| Crystal | Symmetry | Theory | Cell parameter a [Å] | c [Å] | ρ [g cm⁻³] | Average distance from each atom to its closest neighbor [Å] |
|---|---|---|---|---|---|---|
| ZrTiC | R3m | PBEsol | 3.186 | 15.10 | 5.673 | 2.167 |